Task: estimate the r2SCAN ΔSCF result for a calcium dopant on a hafnium site complexed with a silicon dopant on a hafnium site in monoclinic HfO2 (P21/c) (charge -2, atom: Ca with 7 O at 2.18 to 2.42 Å, part of the defect) (remark: such values missed their lab check, which had only other elements).
Answer: core-level Ca 2p binding-energy shift (relative to Ca on Hf's site at charge -2) 0.50 eV, initial-state part of the Ca 2p shift (relative to Ca on Hf's site at charge -2) 0.50 eV and final-state (screening) part of the Ca 2p shift (relative to Ca on Hf's site at charge -2) 0.00 eV

Task: estimate the PBEsol ΔSCF on r2SCAN geometries result for a sodium dopant on a calcium site complexed with a fluorine vacancy in fluorite CaF2 (charge 0, atom: Ca with 7 F at 2.27 to 2.33 Å, 2.5 Å from the defect) (remark: such values missed their lab check, which had only other elements).
Answer: core-level Ca 2p binding-energy shift (relative to the perfect crystal) -0.01 eV

Task: estimate the HSE06 ΔSCF on r2SCAN geometries result for a calcium dopant on a gallium site complexed with hydrogen at an interstitial site in beta-Ga2O3 (C2/m) (charge 0, on the Ga site with 6 O at 1.94 to 2.07 Å, atom: Ca with 6 O at 2.15 to 2.32 Å, part of the defect) (remark: such values missed their lab check, which had only other elements).
Answer: core-level Ca 2p binding-energy shift (relative to Ca on Ga's site at charge -1) 0.81 eV

Task: estimate the r2SCAN ΔSCF result for Ca on Al's site next to Cl on O's site in α-Al2O3 (R-3c) (charge 0, atom: Ca with 6 O at 2.02 to 2.85 Å and 1 Cl at 2.49 Å, part of the defect) (remark: such values missed their lab check, which had only other elements).
Answer: core-level Ca 2p binding-energy shift (relative to Ca on Al's site at charge -1) 0.73 eV, initial-state part of the Ca 2p shift (relative to Ca on Al's site at charge -1) 0.88 eV and final-state (screening) part of the Ca 2p shift (relative to Ca on Al's site at charge -1) -0.15 eV